DFT results

When orthorhombic ScCoB2 (scandium cobalt boride) (Pnma, orthorhombic) is calculated with r²SCAN, the ΔHf is -0.7 eV atom⁻¹.
When orthorhombic intermetallic Ca3Mg9Ag2 (Immm, orthorhombic) is calculated with r²SCAN, the number of electrons in occupied 4d states per Ag atom is 9.9 and the centroid of the occupied Ag 4d PDOS (EF = 0) is -5.18 eV.